DFT results

[DD-RSH-CAM] zinc-blende AlSb, iron interstitial: shortest Fe–Al separation, defect charge +2 = 2.79 angstrom, shortest Fe–Al separation, defect charge +1 = 2.70 angstrom, shortest Fe–Al separation, defect charge 0 = 2.65 angstrom